DFT results

We ran rev-vdW-DF2//r²SCAN+rVV10 on the reaction Y-O-H* + AlMe3 → Y-O-AlMe2* + CH4 (next cycle's ligand exchange; following O-H* + YCp3 → O-Y(C5H5)2* + CpH and then O-Y(C5H5)2* + H2O → O-Y(C5H5)(OH)* + CpH and then O-Y(C5H5)(OH)* + H2O → O-Y(OH)2* + CpH; the grafted Y is bonded to three O and one OH of the surface) on α-cristobalite SiO2(101) with 4.9 single silanols per nm² (1.63 nm² cell) (remark: r2SCAN+rVV10 missed its lab check on barriers; a surface group had already gained or lost an atom, unlike in the equation; the starting fragment isn't quite the equation's) and found that its barrier height ΔE‡ referenced to the adsorbed reactant state is 1.08 eV, its TS energy relative to isolated reactants is -0.75 eV and its Ea,rev (from adsorbed products) is 1.64 eV.